## perfect crystal of bcc Mo, T = 0 K, pulled ⊥ (111), fixed transverse lattice, no shear, minimal cell (no slip possible), σ > 0 in tension
r²SCAN results
stress along the loading direction at 33.75% strain: 45.2 GPa
stress along the loading direction at 34.5% strain: 45.1 GPa
stress along the loading direction at 36% strain: 44.9 GPa
stress along the loading direction at 39% strain: 44.6 GPa
stress along the loading direction at 42% strain: 44.5 GPa

## Σ5 (210)[001] symmetric tilt grain boundary in fcc Cu, 30-site bicrystal, 3.6 Å wide at its narrowest, GBs every 12 Å, 520 eV basis cutoff, strained along the GB normal at 0 K with lateral lattice constants fixed, ε = 0 at the pristine bicrystal length, positive = tensile
RPBE results
stress along the loading direction at 18% strain: 14.9 GPa

## interstitial P at the Σ7 (321)[-111] symmetric tilt grain boundary in bcc W, 0 K tensile test normal to the GB at fixed cross section, one P solute per 0.38 nm² of GB, bicrystal model with 60 sites, 5.5 Å smallest width and 13 Å GB spacing, elongation relative to the clean bicrystal, tension positive
RPBE results
stress along the loading direction at 0% strain: -9.6 GPa
stress along the loading direction at 3% strain: 2.9 GPa
stress along the loading direction at 6% strain: 13.2 GPa
stress along the loading direction at 9% strain: 21.4 GPa
stress along the loading direction at 12% strain: 26.7 GPa
stress along the loading direction at 13.5% strain: 27.7 GPa

## Σ5 (210)[001] symmetric tilt grain boundary in fcc Ir, 30-site bicrystal, 3.9 Å wide at its narrowest, GBs every 13 Å, 450 eV basis cutoff, strained along the GB normal at 0 K with lateral lattice constants fixed, ε = 0 at the pristine bicrystal length, positive = tensile
RPBE results
stress along the loading direction at 0% strain: 0.1 GPa
stress along the loading direction at 3% strain: 13.8 GPa
stress along the loading direction at 6% strain: 23.1 GPa

## (10-12)[1-210] symmetric tilt grain boundary in hcp Ru, 32-site bicrystal, 2.7 Å wide at its narrowest, GBs every 13 Å, 450 eV basis cutoff, strained along the GB normal at 0 K with lateral lattice constants fixed, ε = 0 at the pristine bicrystal length, positive = tensile
GGA-PBEsol results
stress along the loading direction at 0% strain: 0.1 GPa
stress along the loading direction at 3% strain: 14.7 GPa
stress along the loading direction at 6% strain: 25.7 GPa
stress along the loading direction at 9% strain: 33.7 GPa
stress along the loading direction at 12% strain: 38.9 GPa
stress along the loading direction at 15% strain: 40.5 GPa

## Hg substituting for Al at the Σ7 (321)[-111] symmetric tilt grain boundary in fcc Al, 0 K tensile test normal to the GB at fixed cross section, one Hg solute per 0.30 nm² of GB, bicrystal model with 52 sites, 4.9 Å smallest width and 14 Å GB spacing, elongation relative to the clean bicrystal, tension positive
RPBE results
remark: a rearranged structure's, as it has already given way in part
stress along the loading direction at 9% strain: 3.8 GPa
stress along the loading direction at 12% strain: 4.1 GPa
stress along the loading direction at 15% strain: 5.2 GPa
stress along the loading direction at 18% strain: 5.2 GPa
stress along the loading direction at 18.75% strain: 5.2 GPa
stress along the loading direction at 19.5% strain: 4.1 GPa